Simulation summary

AgO$_2$Sc (P3m1, #156) | LDA | E$_{form}$ -2.11 eV per atom
SbAlPAs (P3m1) | PBEsol | E$_{form}$ -0.04 eV per atom
orthorhombic Ag2SO4 (Fddd) | r2SCAN+D4 | E$_{form}$ -1.03 eV per atom [experimental value: formation enthalpy -1.056 eV/atom (298 K)]
WVO4 (Cmmm) | r2SCAN (remark: doubtful: it includes the strain energy of another functional's geometry) | E$_{form}$ -2.40 eV per atom
Al$_6$Fe$_4$Mn$_2$Zr (Immm, #71) | PBE | E$_{form}$ -0.36 eV per atom
CaCd$_2$Mg$_2$Se$_6$Zn (Cm, #8) | LDA (remark: doubtful: it includes the strain energy of another functional's geometry) | E$_{form}$ -0.96 eV per atom
Cd$_4$SSe$_3$ (P4/mmm, #123) | SCAN (remark: doubtful: it includes the strain energy of another functional's geometry) | E$_{form}$ -0.59 eV per atom
cubic BiFeO$_3$ | TPSS (remark: doubtful: it includes the strain energy of another functional's geometry) | E$_{form}$ -1.13 eV per atom
CuO$_3$Pb$_2$ (Immm, #71) | PBE | E$_{form}$ -0.83 eV per atom
C$_5$Ge$_3$Pb$_4$Ta$_4$ (P3m1, #156) | vdW-DF-C09 (remark: doubtful: it includes the strain energy of another functional's geometry) | E$_{form}$ 0.85 eV per atom
Ga$_2$InO$_6$Y (P$\bar{3}$m1, #164) | SevenNet-l3i5+D3(BJ) (machine-learned potential) | E$_{form}$ -2.28 eV per atom
defect chalcopyrite CdGa2Te4 (I-4) | MACE-MPA-0 (machine-learned potential) | E$_{form}$ -0.42 eV per atom
BaHf$_2$O$_6$Sr (P4/mmm, #123) | MACE-MPA-0 (machine-learned potential) | E$_{form}$ -3.53 eV per atom
OS$_3$Zn$_4$ (Cm, #8) | MACE-MPA-0 (machine-learned potential) | E$_{form}$ -0.92 eV per atom
Sb$_4$Si$_3$ (P6$_3$, #173) | PBE | E$_{form}$ 0.35 eV per atom
BaC2 (P6/mmm) | PW91 | E$_{form}$ 1.28 eV per atom [experimental value: BaC2 (I4/mmm): formation enthalpy -74.9 kJ/mol (298.15 K)]
O$_9$Pb$_3$SnTi$_2$ (Pmm2, #25) | PBEsol | E$_{form}$ -2.10 eV per atom
BaCuO$_4$Sn (I4mm, #107) | PBEsol | E$_{form}$ -1.45 eV per atom
Al$_{12}$Mo$_2$NbTa (Pmmm, #47) | BLYP (remark: doubtful: it includes the strain energy of another functional's geometry) | E$_{form}$ -0.28 eV per atom
CdP$_4$ (P2$_1$/c, #14) | SevenNet-l3i5 (machine-learned potential) | E$_{form}$ -0.09 eV per atom
Ge$_2$SnTa (P3m1, #156) | PET-OMAD-S (machine-learned potential) | E$_{form}$ 0.60 eV per atom
BiLa$_2$O$_6$Ti (R3, #146) | LAK (remark: doubtful: it includes the strain energy of another functional's geometry) | E$_{form}$ -3.04 eV per atom
Ta3S2 (Aem2) | MACE-MPA-0 (machine-learned potential) | E$_{form}$ -0.75 eV per atom
AgAuSn$_8$ (C222, #21) | PBE | E$_{form}$ 0.01 eV per atom
In$_2$SSe (P$\bar{6}$m2, #187) | PET-OMAD-S+D3(BJ) (machine-learned potential) | E$_{form}$ -0.50 eV per atom
Br$_2$CaCsI (P4/mmm, #123) | r2SCAN+D3(BJ) (remark: doubtful: it includes the strain energy of another functional's geometry) | E$_{form}$ -2.31 eV per atom
CHfN$_2$Ta$_2$ (P3m1, #156) | optB88-vdW (remark: doubtful: it includes the strain energy of another functional's geometry) | E$_{form}$ -1.31 eV per atom
Y2O2Se (I4/mmm) | PBEsol | E$_{form}$ -3.17 eV per atom
polar orthorhombic O$_2$Zr | PBE (remark: doubtful: it includes the strain energy of another functional's geometry) | E$_{form}$ -3.40 eV per atom [experimental value: O2Zr (monoclinic, P21/c): formation enthalpy -1100 kJ/mol (298 K)]
AuCuMg₂Si₂ (F222, #22) | AM05 (remark: doubtful: it includes the strain energy of another functional's geometry) | E$_{form}$ -0.03 eV per atom
CuNb (Pm$\bar{3}$m, #221) | PET-OMat-S (machine-learned potential) | E$_{form}$ 0.20 eV per atom
CoPtSi$_4$ (I4$_1$/amd, #141) | MACE-MPA-0 (machine-learned potential) | E$_{form}$ -0.45 eV per atom